According to an independent-particle absorption spectrum (r2SCAN, shifted to HSE06's gap), Al2GeS (I-42d, #122) (gap: HSE06, wavelength: 589, thickness: 500) has a computed height of the onset of absorption above the band gap of 0.57 eV, a refractive index at 589 nm of 3.36 and a birefringence at 589 nm of 0.106.

At the anisotropic Eliashberg theory in r2SCAN level, BaAgGa6 (P4/mmm, #123) shows a superconducting temperature by anisotropic Eliashberg theory in r2SCAN, with any correction for spin-orbit coupling of 1.4 K.

At the MPB, on r2SCAN with the gap of G₀W₀@r2SCAN level, K2Mg2Si2O7 (P-31m) (gap: G0W0) shows a shortest wavelength at which a waveguide's dispersion is anomalous of 553 nm.

At the the Bethe-Salpeter equation (on r2SCAN's bands) level, Bi3ScO6 (R-3) shows a binding energy of the lowest singlet exciton by the Bethe-Salpeter equation of 0.366 eV, a height of the lowest singlet exciton above the lowest triplet of 104.2 meV, a best-polarised oscillator strength of the first bright exciton of 1.8 per nm³, a total oscillator strength of the first bright exciton of 1.23 per nm³, a separation of the lowest singlet from the first that isn't dark of 0.000 meV and a height of the first bright exciton above the lowest singlet of 0.000 meV.